Computed values

When O3PbRu in No. 186 is calculated with PBEsol+DMFT, the largest persistent d-electron local moment in the paramagnet is 0.844 μ_B, the largest instantaneous d-shell magnetic moment is 1.706 μ_B and the quasiparticle mass renormalisation is 1.971. We ran hybrid DFT (HSE06) on the (110) surface of Co3Ga2 in P4/mmm (5.9 Å film) (remark: doubtful: the cells may be in different spin or electronic states, so their differences needn't come from the stated change) and found that its E_vac − EF is 4.3 eV.